1. LuVN2 (space group P63/mmc): HSE compression modulus 253 GPa
2. SrN3I (space group P21/m): GGA-PBEsol compression modulus 35 GPa
3. NaInSi (space group P4/nmm): PET-OMAD-S (machine-learned potential) compression modulus 32 GPa
4. La2RhGe (space group Amm2, no. 38): HSE compression modulus 71 GPa
5. ordered Ta0.5Nb2.5Ir (space group I4/mmm, no. 139): GGA-PBEsol compression modulus 230 GPa
6. La6Al2NO (space group Fm-3m, no. 225): PET-OMAD-S (machine-learned potential) compression modulus 64 GPa
7. NaSr2AgCl6 (space group R3, no. 146): GGA-PBEsol compression modulus 28 GPa
8. ordered ScTe0.5S0.5 (space group P63/mmc, no. 194): GGA-PBEsol compression modulus 90 GPa
9. ordered Hf0.75Ti0.25NBr (space group Pm, no. 6): MACE-MPA-0+D3(BJ) (machine-learned potential) compression modulus 58 GPa
10. Sr2NiSi3 (space group Pmm2): GGA-PBEsol compression modulus 70 GPa
11. TlLaSTe (space group R3m): PET-MAD-S 1.6 (machine-learned potential) compression modulus 26 GPa
12. MgZnCdS3 (space group P1, no. 1): HSE compression modulus 64 GPa